Computed values

r²SCAN+D3(BJ)-ATM run on rock-salt ZrC [Fm-3m] finished: DOS near E_F (about ±0.4 eV) = 0.135 states/eV per atom, G_VRH = 174.8 GPa, Young's modulus (Voigt–Reuss–Hill average) = 420.2 GPa, elastic stiffness coefficient c11 = 483.8 GPa, elastic stiffness coefficient c12 = 110.3 GPa, elastic stiffness coefficient c44 = 167.3 GPa; vs experiment: shear modulus 172 GPa (single crystal, 298 K, carbon-deficient, C/Zr 0.89-0.94), Young's modulus 407 GPa (cubic, polycrystal, 293 K), C11 472 GPa (cubic, single crystal, 298 K), C12 98.7 GPa (rock salt, single crystal), C44 159.3 GPa (cubic, single crystal, 298 K)
DFT-PBEsol run on Ba2TiNbO6 [P4/mmm], neutral H interstitial, 30-atom cell finished: DOS near E_F (about ±0.4 eV) = 0.234 states/eV per atom
DFT-PBEsol run on delta-MoN [P6₃mc, no. 186], In_Mo (site 1 of 2), 1 in 16 finished: DOS near E_F (about ±0.4 eV) = 0.398 states/eV per atom
DFT-PBE run on CsCl-type MnPd, neutral Mn_Pd, 32-atom cell finished: DOS near E_F (about ±0.4 eV) = 0.662 states/eV per atom, DOS spin polarization near E_F = -6.69 %, net μ_spin per cell = 3.272 μB, maximum atom-resolved spin moment = 3.907 μB
rev-vdW-DF2 run on Ti2CN [R-3m], neutral N vacancy, 32-atom cell finished: DOS near E_F (about ±0.4 eV) = 0.345 states/eV per atom
DFT-r2SCAN run on CHf₂N₇Ti₆ [I4/mmm, no. 139] finished: DOS near E_F (about ±0.4 eV) = 0.367 states/eV per atom
BLYP run on PdPtW [Imm2, no. 44], neutral Pd_W, under -1.2% of biaxial strain in the (001) plane (on the ordered crystal's own axes), 27-atom cell finished: DOS near E_F (about ±0.4 eV) = 0.628 states/eV per atom
DFT-PBEsol run on Al₅As₃GaN₃ [P3m1, no. 156], Te_As (next to 4 Al), 1 in 12 finished: DOS near E_F (about ±0.4 eV) = 0.116 states/eV per atom
DFT (LDA) run on GeSSe [P-3m1], In substituting for Ge (next to 6 Se), 4.17% In finished: DOS near E_F (about ±0.4 eV) = 0.232 states/eV per atom
PBE+rVV10L run on GePdTi [P31m, no. 157] finished: DOS near E_F (about ±0.4 eV) = 0.630 states/eV per atom
DFT-r2SCAN run on NTa [P6̄m2, no. 187], neutral V_N, under -2.4% of biaxial strain in the (0001) plane, 36-atom cell finished: DOS near E_F (about ±0.4 eV) = 0.143 states/eV per atom
revPBE run on GeSn [R3̄m, no. 166], neutral Sn_Ge, 28-atom cell finished: DOS near E_F (about ±0.4 eV) = 0.060 states/eV per atom
DFT (LDA) run on Hf₃Mo₂N₈W₃ [Pm, no. 6] finished: DOS near E_F (about ±0.4 eV) = 0.280 states/eV per atom, ΔH_mix relative to W₃MoN₄ (Pmn21) and Hf₃MoN₄ (Pmn21) = -124.8 meV atom⁻¹
DFT-PBEsol run on RhIrO4 [Cmmm], V substituting for Rh, 1 in 4 finished: DOS near E_F (about ±0.4 eV) = 0.477 states/eV per atom, DOS spin polarization near E_F = 9.82 %, net μ_spin per cell = 0.548 μB, maximum atom-resolved spin moment = 0.482 μB
DFT-PBEsol run on Al₂Mg [I4₁/amd, no. 141], In_Al, under +1.5% of biaxial strain in the (001) plane, 1 in 16 finished: DOS near E_F (about ±0.4 eV) = 0.406 states/eV per atom
DFT-PBEsol run on Al₃Cu [C2/m, no. 12], Ga_Al (next to 8 Al and 4 Cu), 5.56% Ga finished: DOS near E_F (about ±0.4 eV) = 0.340 states/eV per atom